First-principles data

formula & case & method & remark & energy of the conduction valley at 0.25 of the way from K to H relative to the band edge (undoped host) [eV] & change on doping in the energy of the conduction valley at 0.25 of the way from K to H relative to the band edge [eV] & depth of the valence valley at K below the valence band edge (undoped host) [eV] & change on doping in the depth of the valence valley at K below the valence band edge [eV] \\
\hline
O-substituted 2H-WSe₂ (P63/mmc, 2.08% of Se replaced, N_O = 6.7×10²⁰ cm⁻³) & non-SOC calculation, bulk layered phase, ordered array of charge-neutral dopants, undoped lattice constants from r2SCAN+rVV10 & HSE06 on r²SCAN+rVV10 geometries & not checked against measurements & 0.257 & -0.080 & 0.190 & 0.067 \\